compound, space group, functional, electron mass m* in the basal (ab) plane [m₀], effective electron mass in the c direction [m₀]
rhombohedral NaTlCa2Br6, "R3, rhombohedral", r2SCAN+rVV10, 0.94, 0.76